Computed values

- amorphous InGaZnO$_4$ quenched at 3 K/ps, O atom (bonded to 2 In, 1 Ga and 1 Zn; 3.83 Å from the defect) at interstitial H (charge +1; as a hydroxyl; nearest metals In at 2.6 Å, Zn at 2.6 Å, In at 2.6 Å, Ga at 2.7 Å and Zn at 2.9 Å): r2SCAN (remark: such values missed their lab check; a learned potential made the glass; includes a lasting rearrangement of the glass) NQCC C_Q for ¹⁷O -2.42 MHz, electric-field-gradient (EFG) asymmetry η 0.76